Simulation summary

Calculations on Cu randomly substituted for Ti in titanium nitride [Fm-3m, cubic] (6% of Ti sites, equivalent to 2.9 per 100 total lattice sites) with DFT-PBEsol yield a typical dNN(Cu–Cu) of 4.34 Å, a typical nearest-neighbor distance from Cu to Ti of 2.84 Å, a typical nearest-neighbor distance from Cu to N of 2.08 Å, a typical dNN(Ti–Ti) of 2.94 Å, a typical nearest-neighbor distance from Ti to N of 2.08 Å and a typical dNN(N–N) of 2.93 Å.